- Ru3Rh [Pm-3m, No. 221]: PBEsol+D3(BJ)-ATM volume 13.2 Å3/atom
- ordered SnS1.5Se0.5 [P21/m, No. 11]: PBE+D3(BJ) (remark: doubtful) ⟨ε∞⟩ 9.158, mean long-wavelength refractive index 3.026
- (10-10)-oriented ordered KCl0.5Br0.5 surface [R-3m, No. 166], 7.6 Å film: rSCAN VBM depth below vacuum 5.27 eV
- SnGeSi6O16 [C2/m, No. 12]: GGA-PBEsol (remark: doubtful: it includes the strain energy of another functional's geometry) ΔEf -2.42 eV/atom
- (11-20)-oriented HgSnCO surface [R3m, No. 160], 3.6 Å film: GGA-PBE calculated smallest valence-to-conduction band gap at the same k-point 0.909 eV
- (1 1 0)-oriented ScTaGe4 surface [F222, No. 22], 8.9 Å film: GGA-PBE density of states N(E) averaged over approximately EF ± 0.2 eV 0.547 states/eV per atom
- SnSSe [C2/m, No. 12], atomically thin sheet, 2 layers: GGA-PBEsol E_vac − E_CBM 5.33 eV
- D03 Cu3Al, Pt dopant on a Cu site (PtCu) (next to 4 Al and 4 Cu), 1 in 24: DFT-LDA substitution energy E_sub -1.12 eV
- SnSiO4 [C2221]: vdW-DF2 electron effective mass m* 0.53 m_0
- Si3C2Ge [Imm2], (100) surface, 6.2 Å film: GGA-PBEsol VBM depth below vacuum 5.18 eV
- AlSb [F-43m]: DFT-LDA lattice parameter along the a axis 6.130 Å; vs experiment: a = 6.136 Å (sphalerite, 298 K)
- MoSSe, Bi dopant on a Mo site (BiMo) (next to 4 S and 2 Se) in a sheet, 12.5% Bi: r²SCAN vertical height h between the lowest and highest atoms 3.370 Å, mean dopant-site bond length (CN = 6) 2.753 Å, relative variation of the area per atom 7.329 %
- (0 0 1)-oriented Na2CdSnS4 surface [I-42m, No. 121], 16.4 Å film: GGA-PBE VBM depth below vacuum 6.07 eV
- (0 0 1)-oriented TiNiSi2 surface [Pmmn, No. 59], 4.8 Å film: GGA-PBEsol average nearest-neighbor distance 2.357 Å, extent of the slab's atomic coordinates along the surface normal 2.676 Å, shortest interatomic distance 2.310 Å
- (1 0 0)-oriented ordered Mg0.5Cd0.5Se surface [Pmn21, No. 31], 8.5 Å film: PBEsol+D3(BJ) (remark: doubtful: it includes the strain energy of another functional's geometry) specific surface energy 0.67 J/m2
- AlBN2 [Pmc21, No. 26]: SCAN directionally averaged hole effective mass (harmonic mean) 0.887 m_0